Simulation summary

* CoFe2Ni3Pt2 (P4mm, no. 99), neutral point defect Va_Fe (next to 8 Ni and 4 Pt), pure-element reservoirs, 32-atom supercell: PBEsol formation energy 1.76 eV
* Pd2AgZn (Fm-3m), neutral Pd-on-Ag antisite, 32-atom cell, from the pure elements: HSE06 (remark: doubtful: it includes the strain energy of another functional's geometry) formation energy -0.11 eV